Computed values

Task: estimate the HSE result for nitrogen on the oxygen site neighboring a fluorine interstitial defect in m-ZrO2 (charge -1, spin 1/2, on the O site with 3 Zr at a mean 2.09 Å, about C1 symmetry, nucleus: Zr with 6 O at 2.05 to 2.32 Å and 1 N at 2.18 Å, 2.18 Å from the atom with the most spin) (remark: this charge is never the stable one; the isotropic part is numerically unsure by about 3 MHz; the isotropic part lacks core polarization).
Answer: isotropic ⁹¹Zr hyperfine coupling a 9.27 MHz

Task: estimate the DD-PBE0 on HSE06 geometries result for yttrium on the lanthanum site neighboring zirconium on the lanthanum site in hexagonal La2O3 (charge 0, spin 1/2, about Cs symmetry, nucleus: Zr with 5 O at 2.06 to 2.13 Å, part of the defect and with the most spin) (remark: this charge is never the stable one; the isotropic part is numerically unsure by about 3 MHz; the isotropic part lacks core polarization).
Answer: isotropic ⁹¹Zr hyperfine coupling a 0.83 MHz

Q: What does PBEsol on HSE06 geometries give for tungsten on the hafnium site neighboring yttrium on the hafnium site in HfZrO4 (space group Pc, No. 7) (polar orthorhombic phase, Hf and Zr in alternate (001) planes, charge -1, spin 1, about C1 symmetry, nucleus: Zr with 7 O at 2.04 to 2.31 Å, 3.43 Å from the atom with the most spin) (remark: hardly checked against measurements for such a metal; the isotropic part is numerically unsure by about 3 MHz; the isotropic part lacks core polarization)?
A: The isotropic ⁹¹Zr hyperfine coupling a is -4.79 MHz.

Task: estimate the DD-PBE0 on HSE06 geometries result for fluorine on the oxygen site neighboring phosphorus on the silicon site in ZrSiO4 (space group I41/amd, No. 141) (charge +1, spin 1/2, about Cs symmetry, nucleus: Zr with 7 O at 2.11 to 2.27 Å and 1 F at 2.23 Å, 3.53 Å from the atom with the most spin) (remark: this charge is never the stable one; the isotropic part is numerically unsure by about 3 MHz; the isotropic part lacks core polarization).
Answer: isotropic ⁹¹Zr hyperfine coupling a -9.82 MHz

Q: What does PBEsol on HSE06 geometries give for Hf on Al's site next to Zr on Al's site in α-Al2O3 (space group R-3c) (charge -1, spin 1/2, about C1 symmetry, nucleus: Zr with 6 O at 2.08 to 2.23 Å, part of the defect and with the most spin) (remark: hardly checked against measurements for such a metal; much of the isotropic part may be the PAW potential's error; the isotropic part is numerically unsure by about 3 MHz; the orbital term is left out, and may be large; the isotropic part lacks core polarization)?
A: The isotropic ⁹¹Zr hyperfine coupling a is 23.6 MHz.

Q: What does PBEsol on HSE06 geometries give for aluminum on the yttrium site neighboring zirconium on the yttrium site in cubic Y2O3 (charge 0, spin 1/2, on the Y site with 6 O at a mean 2.28 Å and the Y site with 6 O at a mean 2.28 Å, about C1 symmetry, nucleus: Zr with 6 O at 2.01 to 2.23 Å, part of the defect, 6.01 Å from the atom with the most spin) (remark: hardly checked against measurements for such a metal; the isotropic part is numerically unsure by about 3 MHz; the isotropic part lacks core polarization)?
A: The isotropic ⁹¹Zr hyperfine coupling a is -1.02 MHz.